Simulation summary

amorphous-phase InGaZnO$_4$, Ga atom (with a share of the trapped electrons; neighbours O at 1.87, 1.92 and 1.96 Å; nearest metal Zn at 2.35 Å; 2.56 Å from the defect) at interstitial H (charge -1; as a hydroxyl; nearest metals Zn at 2.3 Å, Zn at 2.5 Å, Ga at 2.6 Å, Zn at 2.6 Å and Ga at 2.7 Å) | HSE06 on r2SCAN geometries (remark: such values missed their lab check; a learned potential made the glass; metals trap two of the electrons, and in HSE06 such forms are almost never as stable as charge +1) | C_Q(⁷¹Ga): -22.8 MHz | η$_Q$: 0.47